First-principles data

PBE0-D3(BJ) run on gaseous PbCl3 finished: r(Pb-Cl) between the central atom and the ligand = 2.444 Å, IAO atomic charge at the Pb center = 0.96 e, Bader partial charge on the Pb centre = 1.38 e
PBE0-D3(BJ) run on gaseous PbCl2 finished: r(Pb-Cl) between the central atom and the ligand = 2.454 Å, IAO atomic charge at the Pb center = 0.83 e, Bader partial charge on the Pb centre = 1.17 e
ωB97X-D3(BJ) run on gaseous PbCl⁺, singlet, cation of: lead monochloride finished: Pb–Cl distance = 2.336 Å